Crystal, Symmetry, Case, Theory, Remark, Result, expt.
Mg2RuH6, No. 225, "(111) face, 3.8 Å thick", HSE06+BSE, -, Eb (lowest direct exciton) 2.157 eV; EX (lowest bright state) 3.809 eV, -
SrNiF6, No. 166, "(11-20) face, 10.7 Å thick", r2SCAN-L, -, conduction band minimum below the vacuum level 7.42 eV, -
delafossite PtCoO2, -, "Ni dopant on a Co site (NiCo), 1 in every 7 substituted", DFT (PBEsol), -, "near-Fermi-level density of states (DOS, window half-width ≈ 0.4 eV) 0.312 states/eV per atom; DOS spin polarization near EF 23.11 %; net spin magnetic moment per cell 1.216 μB; largest local magnetic moment (spin contribution) 0.864 μB", -
K4MnCl6, No. 229, "neutral Cl vacancy (VCl), 44-atom supercell", HISS, -, theoretical maximum bandgap in the neighbourhood of the Fermi energy 3.752 eV; theoretical electronic gap between occupied and empty levels 1.058 eV; net spin magnetic moment per cell 19 μB; largest local magnetic moment (spin contribution) 4.652 μB, -
ZrTiN, No. 12, "(010) face, 9.5 Å thick", r2SCAN+rVV10, -, E_surf 2.56 J/m², -
Ti2W2N3, No. 139, "neutral W vacancy (VW), 35-atom supercell", DFT (r2SCAN), -, "avg. 1NN radial relaxation around the defect (+ outward, − inward) -0.020 Å; maximum host-atom displacement 0.138 Å", -
SnS2, No. 166, "Hf dopant on a Sn site (HfSn) (site 2 of 2), 1 in every 12 substituted", DFT (r2SCAN), doubtful: it includes the strain energy of another functional's geometry, substitutional energy -3.37 eV, -
TiPt5, No. 65, -, MEAM (force field), without LO-TO splitting, highest optical phonon frequency at Γ 297 cm⁻¹, -
Ta4NbN5, No. 8, "vanadium dopant on a Ta site (site 3 of 4), 1 in every 12 substituted", DFT (PBEsol), -, substitutional energy 0.23 eV, -
InAlSeS, No. 62, -, rev-vdW-DF2, -, E_f -0.77 eV atom⁻¹, -
La2CoRhO6, No. 148, "(11-20) face, 5.6 Å thick", DFT (r2SCAN), -, magnetization M 0.20 μ_B/atom, -
α-P3N5, No. 15, "O dopant on a N site (ON) (site 2 of 3), 1 in every 20 substituted", DFT (PBEsol), doubtful, theoretical maximum bandgap in the neighbourhood of the Fermi energy 1.688 eV, "P3N5 (amorphous): optical gap 5.1 eV (film, approximate value)"
Si2C, I-4m2, -, DFT (r2SCAN), -, unit-cell edge length a 3.300 Å; lattice parameter c 14.37 Å, -
Mg2GeSe4, No. 121, -, DFT-LDA, -, theoretical maximum bandgap in the neighbourhood of the Fermi energy 1.949 eV; theoretical electronic gap between occupied and empty levels 1.949 eV, "Mg2GeSe4 (orthorhombic, Pnma): band gap 2.02 eV (single crystal)"
K4ZnAsP, R3m, "Cs substituting for K (next to 3 As, 6 K and 1 P), 1 in 16", DFT (PBEsol), -, theoretical maximum bandgap in the neighbourhood of the Fermi energy 0.833 eV; theoretical electronic gap between occupied and empty levels 0.833 eV, -
Cd2SSe, No. 141, "neutral Cd self-interstitial (Cd_i), 32-atom supercell", DFT (r2SCAN), -, maximum host-atom displacement 0.584 Å, -
La3NTeSe, No. 11, "(010) face, 4.2 Å thick", optB88-vdW, -, electron work function 2.55 eV, -
NbIr, No. 51, "Zn dopant on an Ir site (ZnIr) (site 1 of 2), 1 in every 12 substituted", r2SCAN+D3(BJ)-ATM+SOC, "doubtful: the average over energy may be far from the value at the Fermi level itself, and can even change the other way", "near-Fermi-level density of states (DOS, window half-width ≈ 0.4 eV) 0.808 states/eV per atom", -
Cd3SSeTe, Imm2, "(100) surface, 6.5 Å film", WC, doubtful: it includes the strain energy of another functional's geometry, E_surf 0.34 J/m², -
NaMg2AlSe2S2, No. 42, -, DFT-LDA, -, electron effective mass 0.23 mₑ, -
NbCoP, No. 189, -, PET-OMat-S (machine-learned potential), -, incompressibility 207 GPa, -
ZrAuIn, -, "(10-10)-cut slab, ≈12-Å-thick layer with the outermost Au substituted by Pd, indices in the ordered crystal's lattice basis", hybrid DFT (HSE06), -, "near-Fermi-level density of states (DOS, window half-width ≈ 0.2 eV) 0.490 states/eV per atom", -
Fe3CoNi4, No. 160, "Cu dopant on a Ni site (CuNi) (site 3 of 4), Cu doping level: 25%", BEEF-vdW, -, "near-Fermi-level density of states (DOS, window half-width ≈ 0.4 eV) 1.090 states/eV per atom; DOS spin polarization near EF -35.30 %; net spin magnetic moment per cell 10.61 μB; largest local magnetic moment (spin contribution) 2.525 μB", -
CaCuAs, No. 187, "neutral O interstitial (O_i), relative to the pure elements, supercell of 24 atoms", DFT-LDA, doubtful: it includes the strain energy of another functional's geometry, E_f -3.32 eV, -